Computed values

Al4CuAg2Ir (P3m1, #156), uniaxial [11-20] strain of -0.8% by DFT-r2SCAN -> volume 16 Å3/atom
CdSiF6 (R-3, #148) by PET-MAD-S 1.6+D3(BJ) (machine-learned potential) (remark: without LO-TO splitting) -> highest-frequency Γ mode without LO–TO splitting 705 cm-1
CuLa2O2 (I4/mmm, #139), same cell size and shape as La2ZnO2 by DFT-r2SCAN -> bulk resistivity × MFP, c direction 1034 10⁻¹⁶ Ω m²
SnPdLa (P-62m, #189), ε = +4.5% along [11-20], all other strain components zero by DFT-r2SCAN -> D(E) averaged from about 0.2 eV below to about 0.2 eV above EF 0.284 states/eV per atom, strain-induced change in total energy 18.14 meV/atom, σ_uniaxial (tensile > 0) 5.111 GPa
In2BNP2 (Cm, #8) by DFT-PBEsol -> lowest q = 0 optical phonon frequency ν_opt (minus sign if imaginary) 67.16 cm-1
Ba3STe2 (P-3m1, #164) by optB88-vdW -> formation energy from the elements -2.2 eV per atom
SnGe5Si2 (Cmm2, #35), +4.5% biaxial strain in (001), no Poisson relaxation by DFT-HSE06 -> strain-induced change in total energy 45.79 meV/atom, mean in-plane stress (negative in compression) 6.220 GPa
VHfS2Te2 (P-3m1, #164), same cell size and shape as HfSnS2Te2 by rVV10+SOC -> D(E) averaged from about 0.2 eV below to about 0.2 eV above EF 0.808 states/eV per atom, maximum atom-resolved spin moment 1.539 μ_B, magnitude of the largest atomic orbital magnetic moment 0.031 μ_B
ZnTa3 (Pm-3n, #223) by DFT-PBEsol (remark: doubtful) -> electron-phonon coupling constant λ 2.236, electronic MFP λe (T = 300 K) 0.807 nm
V4W (I4/m) by DFT-PBEsol -> volume 13 Å3/atom
ScLaAs (P4/nmm, #129) by vdW-DF3-opt2 -> formation energy from the elements -1.1 eV per atom
Ni2FeMn3 (P4/mmm, #123), -3% biaxial strain parallel to (110) by DFT-r2SCAN -> lowest q = 0 optical phonon frequency ν_opt (minus sign if imaginary) 142.5 cm-1
SnMg2GeP4 (I-4, #82) by DFT-r2SCAN -> cell parameter a 5.827 Å, unit cell dimension c 11.09 Å, D_calc 3.211 g/cm3, mean NN distance 2.411 Å, average distance between P and its 4 nearest neighbours 2.486 Å
HgCdZnAsI3 (Pm, #6) by BEEF-vdW -> formation energy from the elements -0.5 eV per atom
InPd4Au (P3m1, #156) by DFT-r2SCAN -> formation energy from the elements -0.1 eV per atom
MnCaCl6 (C2, #5) by rVV10 (remark: doubtful) -> directionally averaged hole effective mass (harmonic mean) 2.594 m₀
RbHgP (P4/nmm) by optPBE-vdW -> formation energy from the elements -0.1 eV per atom
InAgHf (P63/mmc, #194) by DFT-r2SCAN -> calculated Eg 0.0 eV
Al2CuSe3I (Cm, #8), under 4 GPa by DFT-HSE06 -> calculated Eg^dir 2.441 eV
TiZrGe (I4/mmm, #139) by HISS -> volume 18 Å3/atom
Al2In2PSb3 (R3m, #160) by optB86b-vdW (remark: doubtful: it includes the strain energy of another functional's geometry) -> formation energy from the elements -0.1 eV per atom
GaPtNiCa2 (Imm2, #44), under 1.5 GPa by DFT-r2SCAN (remark: without LO-TO splitting) -> highest-frequency Γ mode without LO–TO splitting 238 cm-1
GeSi6C (R3m, #160), under 10 GPa by DFT-r2SCAN -> lowest q = 0 optical phonon frequency ν_opt (minus sign if imaginary) 82.17 cm-1
RhZr2P (Amm2, #38) by DFT-PBEsol -> lowest q = 0 optical phonon frequency ν_opt (minus sign if imaginary) 132.8 cm-1